Simulation summary

Q: What does r2SCAN+rVV10 give for BaGe2Se5 (Fd-3m)?
A: The incompressibility is 29 GPa.

Task: estimate the r2SCAN meta-GGA result for TiVC (I-42d).
Answer: incompressibility 219 GPa

Task: estimate the r2SCAN meta-GGA result for Na2Zn2TeO6 (C2221).
Answer: incompressibility 88 GPa

Q: What does r2SCAN meta-GGA give for Zr5N6 (Cmcm)?
A: The incompressibility is 233 GPa.